compound; method; remark; conduction band offset (insulator relative to the semiconductor) [eV]
amorphous Be0.7Y0.3O1.15 on GaN; r2SCAN with hybrid band edges; "a learned potential made the glass; this method failed a lab check: barrier for electrons"; 2.228